Simulation summary

Q: What does DFT (r2SCAN) give for GdLu6AlMo12O48 (P1, no. 1)?
A: The atomic volume is 19.2 Å³/atom.